[HSE06 on r²SCAN+rVV10 geometries] Sr-doped 180° (100) domain wall (Sr on the Hf site) in the polar orthorhombic Pca2_1 phase of HfO₂, with the tetragonal pattern reversed and the polar layers in register, charge -2, defect at (0, 0, 0) of the non-polar parent's cell, one defect per 51 Å² of wall, wall moving with oxygen crossing the cation plane (remark: not checked against measurements; uncorrected for its images' field, which can attract the wall): barrier to the wall stepping through the defect in the more favorable direction = 0.107 eV, barrier to the wall stepping through the defect in the less favorable direction = 0.385 eV, maximum cumulative energy rise as the domain wall passes the defect, easier direction = 0.494 eV, maximum cumulative energy rise as the domain wall passes the defect, harder direction = 0.553 eV
[RPBE] fcc iridium, V_Ir, in the lowest-energy configuration along its migration path (remark: the same calculation in PBEsol missed its lab check): trace of the relaxation volume tensor = -5.5 Å³
[detailed balance with unit sticking on rev-vdW-DF2] CHICO on Ru(0001) (remark: this method missed its lab check on binding energies; some starts fell apart, so it may be short-lived): desorption rate constant at 200 °C, log10(k/s⁻¹) = -16.3, desorption rate constant at 300 °C, log10(k/s⁻¹) = -10.3, desorption rate constant at 400 °C, log10(k/s⁻¹) = -6.1
[r²SCAN ΔSCF on r²SCAN+rVV10 geometries] adsorbate-free Rh (111) facet, Cl atom (in Cl2Si; bonded to Si, and to Rh of the surface; one of 2 alike) of reacted Si2Cl6 (split into 2 × Cl2Si (on Rh) and 2 × Cl (on Rh)), adsorbed at an areal density of 1.01/nm² (remark: its lab check passed, but had no case like this; other products may be lower): Cl 2p3/2 BE (vs. E_F, one-point calibration to experiment) = 198.80 eV
[r²SCAN+rVV10] system of one He atom and an unsupported 1H-WS₂ monolayer with one vacant S site in its upper face, at the transition state for permeation: height above the sheet's mid-plane = -0.72 Å, lateral separation from the defect centre = 1.72 Å, Bader charge on He = -0.11 e, minimum guest-to-sheet helium–tungsten distance r_min = 1.72 Å, hole enlargement (displacement away from the guest in the sheet plane, averaged over the nearest atoms) = 0.17 Å, displacement of the most displaced sheet atom = 0.29 Å
[LAK on r²SCAN geometries] amorphous phase of In-Ga-Zn-O with 10:1:1 cation stoichiometry, Ga atom (bonded to 5 O; to 4 O without the defect; 3.88 Å from the defect) at interstitial H (charge -1; as a hydroxyl; nearest metals In at 2.4 Å, In at 2.5 Å, In at 2.5 Å, In at 2.6 Å and In at 3.1 Å) (remark: such values missed their lab check; a learned potential made the glass; it may ionize in a larger cell; metals trap two of the electrons, and in HSE06 such forms are almost never as stable as charge +1; includes a lasting rearrangement of the glass): nuclear quadrupole coupling constant C_Q of ⁷¹Ga = 19.4 MHz
[LAK on r²SCAN geometries] InGaZnO₄ in a low-density amorphous state at 5.53 g/cm³, O atom (of a hydroxyl; neighbours Ga at 1.91 Å (which has 5 O), In at 2.18 Å (5 O); H at 0.973 Å; 0.97 Å from the defect) at interstitial H (charge -1; as a hydroxyl; nearest metals Ga at 2.4 Å, In at 2.8 Å, In at 2.8 Å, Ga at 2.9 Å and Zn at 2.9 Å) (remark: such values missed their lab check; a learned potential made the glass; it may ionize in a larger cell; metals trap two of the electrons, and in HSE06 such forms are almost never as stable as charge +1; includes a lasting rearrangement of the glass): oxygen-17 quadrupolar coupling C_Q = -6.58 MHz, asymmetry parameter η of the electric field gradient tensor = 0.48
[CCSD(T)//ωB97X-D3(BJ)] appearance of O⁺ from gaseous CoO₂ under electron impact (co-products: CoO + 2 e⁻) (remark: not checked against measurements; a ground state's spin is unsure): thermochemical threshold at 0 K = 16.78 eV
[CCSD(T)//ωB97X-D3(BJ)] gas-phase negative ion formation via e⁻ + NO₂ → NO + O⁻ (remark: not checked against measurements): thermochemical threshold at 0 K = 1.62 eV
[DD-RSH-CAM] zinc-blende gallium monoarsenide (F4̄3m), W_Ga: zero-phonon line (ZPL) for hole capture at q = 0 = 0.90 eV, relaxation energy for hole capture in charge state 0 = 0.22 eV, average vibrational quantum for hole capture by a center of charge 0 = 22 meV, lower bound to the Huang-Rhys S factor for hole capture at a centre in charge state 0 = 10.2, classical hole capture barrier (q = 0) = 0.52 eV, emission maximum assuming radiative hole capture by a center of charge 0 = 0.68 eV
[scalar-relativistic ωB97M-V] pair of neutral Sc and Pt atoms in vacuum, state: lowest found, energy reference: free atoms (remark: not checked against measurements): interaction potential at an internuclear distance of 0.3 Å = 9250.7 eV, interaction potential at an internuclear distance of 0.35 Å = 6199.9 eV, interaction potential at an internuclear distance of 0.4 Å = 4257.1 eV, interaction potential at an internuclear distance of 0.45 Å = 2994.6 eV, interaction potential at an internuclear distance of 0.5 Å = 2163.2 eV, interaction potential at an internuclear distance of 0.6 Å = 1202.3 eV
[r²SCAN+rVV10] α-cristobalite SiO₂(101) surface with 4.9 single silanol groups per nm², band of the antisymmetric Hf-Cl stretch of Cl bonded to Hf (one mode per cell) at the reacting site before the step O-HfCl3* + H2S → O-HfCl2(SH)* + HCl (earlier: HfCl4 binds at O-H and loses Cl as HCl), 1.6 nm² surface cell (remark: not checked against measurements; less sure, as it couples to atoms that were held): IR intensity per cell with the field normal to the surface = 5.5 km/mol
[PBE0-D3(BJ)//ωB97X-D3(BJ)] gas-phase ion-pair formation e⁻ + Sn(O)Me2 → SnMe2⁺ + O⁻ + e⁻ (remark: not checked against measurements): thermochemical threshold at 0 K = 9.74 eV
[ωB97M-V/SMD//B3LYP-D4 with no outer waters] C₂H₃O₃⁻ binding to [Ga(H₂O)₆]³⁺ in water to give [Ga(C₂H₃O₃)(H₂O)₄]²⁺ with release of 2 H₂O, ligand, in any protonation state: glycolate (remark: this method missed its lab check; the method's mean absolute error on like measurements is 8.1 log units): log K for binding at 25 °C = 12.1, ΔG°_rxn(25 °C) = -68.9 kJ mol⁻¹
[vdW-DF2] AlEt3 adsorbed on bare Pt(111), coverage 0.94 per nm², intact (remark: the same calculation in r2SCAN+rVV10 missed its lab check; counts from the monomer, though the vapour can be largely dimers; at best metastable, as a reacted form is lower in r2SCAN+rVV10): E_slab+ads − E_slab − E_ads,free = -0.91 eV
[a collision-limit estimate on PBE0-D3(BJ)] the gas-phase reaction RuI4 → RuI3 + I (remark: not checked against measurements): log10 of an upper bound on the high-pressure rate constant in s⁻¹ at 200 °C = 0.2, log10 of an upper bound on the high-pressure rate constant in s⁻¹ at 300 °C = 3.4, log10 of an upper bound on the high-pressure rate constant in s⁻¹ at 400 °C = 5.6
[B2GP-PLYP-D3(BJ)//ωB97X-D3(BJ)] the gas-phase dissociation InClBr2 → InClBr + Br (remark: not checked against measurements): D_0 = 3.13 eV
[DFT (LDA)] w-GaN:B with B at 4.17% of cation sites, (0001)-oriented film at -1% biaxial strain, single Ga₄₆B₂N₄₈ special quasirandom structure, monodomain (remark: not checked against measurements): elastic stiffness C11 = 394 GPa, elastic stiffness C12 = 156 GPa, elastic stiffness C13 = 107 GPa, elastic stiffness C33 = 442 GPa, elastic stiffness C44 = 98 GPa
[r²SCAN+rVV10] polar orthorhombic (Pca21) Hf0.25Zr0.75O2 with Ce on 6.25% of the cation sites, stress-free, one quasi-random Zr23Hf7Ce2O64 cell (remark: not checked against measurements): K_VRH = 212 GPa, shear modulus (Voigt–Reuss–Hill average) = 107 GPa
[r²SCAN+rVV10] orthorhombic antipolar Hf₀.₅Zr₀.₅O₂ (space group No. 61, Pbca) containing gadolinium on 6.25% of its cation sites and charge-balancing oxygen vacancies on 1.56% of its O sites, epitaxially strained to the (111) plane of the polar phase at +2% biaxial strain, in its own lowest-energy orientation, single Hf₁₅Zr₁₅Gd₂O₆₃ SQS (remark: not checked against measurements): pseudocubic short-axis length = 5.082 Å, pseudocubic lattice parameter b_pc, with a_pc ≤ b_pc ≤ c_pc = 5.134 Å, longest edge of the pseudocubic cell = 5.294 Å
[DFT (r2SCAN)] O vacancy near the amorphous Al₂O₃/amorphous In₃GaZn₂O₈ interface, layer: amorphous Al₂O₃, distance from interface 2: 5.2 Å, bonded atoms: 3 Al, Fermi level: VBM of a-In₃GaZn₂O₈, reference: O₂ molecules (remark: one site in one model; not checked against measurements): ΔH_f (q = +1) = 4.89 eV, ΔH_f (q = 0) = 6.98 eV
[r²SCAN+rVV10] benzene adsorbed on hydroxylated monoclinic HfO2(-111), with 2.3 terminal OH and 2.3 bridging OH per nm², adsorbed as the whole molecule, 0.76 per square nanometre: adsorption-induced deformation energy of the surface = 0.09 eV, energy cost of distorting the adsorbate from its free geometry to its adsorbed geometry = 0.01 eV, adsorbate-surface interaction energy relative to the deformed fragments = -0.82 eV, nonlocal correlation contribution to the adsorption energy (dispersion) = -0.41 eV
[B2GP-PLYP-D3(BJ)//ωB97X-D3(BJ)] gaseous InH2(NEtMe), name: (ethylmethylamido)dihydridoindium (remark: not checked against measurements): IE_v = 7.83 eV, adiabatic ionisation potential (AIP) = 7.30 eV, electron affinity E(optimized neutral) − E(optimized anion) = 0.39 eV, VDE of the anion = 1.14 eV
[scalar-relativistic r²SCAN] pair of neutral In and Te atoms in vacuum, lowest electronic state found, classical scattering, repulsive part of the potential, Te projectile on a stationary In target, lab-frame energy (remark: not checked against measurements): stopping cross section due to elastic nuclear collisions at 211 eV = 582 eV Å², stopping cross section due to elastic nuclear collisions at 633 eV = 1150 eV Å², stopping cross section due to elastic nuclear collisions at 2111 eV = 2180 eV Å², stopping cross section due to elastic nuclear collisions at 6334 eV = 3520 eV Å²